According to AM05, Ba2Sr2Zn (#139) has a heat of formation of 0.08 eV atom⁻¹. At the PBEsol level, Mn2Co4AlSi (R-3m) shows a heat of formation of -0.43 eV atom⁻¹.